| crystal | case | theory | remark | result |
|---|---|---|---|---|
| wurtzite-structure GaN with 12.5% of its cation sites occupied by Sc | stress-free, one quasi-random Ga42Sc6N48 cell, lowest unconstrained path found for polarization reversal in 48 formula units | r2SCAN+rVV10 | - | transition-state cell volume normalised by the number of cation sites 23.88 Å³; c/a (TS) 1.634; calculated Eg (at the transition state) 2.38 eV |
| tetragonal (P42/nmc) ZrO2 with Ba on 3.12% of the cation sites and compensating vacancies on 1.56% of the O sites | clamped to the polar phase's (111) plane at -2% biaxial strain, in its own lowest orientation, one quasi-random Zr31BaO63 cell | GGA-PBEsol | the same calculation in r2SCAN+rVV10 missed its lab check; the tetragonal cell is distorted, and is tetragonal only on average | average low-frequency dielectric constant at constant strain 38.5; out-of-plane static permittivity at fixed strain, fourfold axis about 55° from the film normal 40.6; lowest principal low-frequency permittivity at constant strain, electronic plus ionic 22.0; middle eigenvalue of the static dielectric tensor at fixed strain 43.2; largest principal static relative permittivity ε^S 50.3 |
| gas-phase dissociation Ir(MeCp)(CO)2⁻ → Ir(MeCp)(CO)⁻ + CO | - | ωB97M-V//ωB97X-D3(BJ) | not checked against measurements | ΔE_diss(0 K) 1.38 eV |
| gas-phase reaction CoCp(CO)(PF3) → CoCp(PF3) + CO | - | a collision-limit estimate on CCSD(T)//PBE0-D3(BJ) | not checked against measurements | log10 of the upper limit to the high-pressure-limit rate constant (s⁻¹) at 200 °C -1.9; log10 of the upper limit to the high-pressure-limit rate constant (s⁻¹) at 300 °C 1.7; log10 of the upper limit to the high-pressure-limit rate constant (s⁻¹) at 400 °C 4.3 |